Simulation summary

film of Ga on AlP (110) by r2SCAN with HSE06 band edges (remark: this method failed a lab check: a barrier's change between two contacts on one III–V crystal; this method failed a lab check: a barrier's change between two nitrides or other such compounds on Si or Ge) => electron barrier 0.88 eV, hole barrier 1.38 eV
Ga0.9Mg0.1O1.45 in contact with 4H-SiC by r2SCAN with hybrid band edges (remark: a learned potential made the glass; this method failed a lab check: barrier for electrons) => electron barrier -0.819 eV